First-principles data

Compound  System  Functional  Remark  F 1s core-level binding energy (CLBE, Fermi-level reference, aligned to one measured peak) [eV]
pristine Pd(111)  F atom (bonded to 3 Pd of the surface) of the adsorbed product of the step WF6 → WF5* + F*, coverage 0.95 × 10¹⁴ cm⁻²  r2SCAN ΔSCF on r2SCAN+rVV10 geometries  its lab check passed, but had no case like this; the product may have lower forms  681.94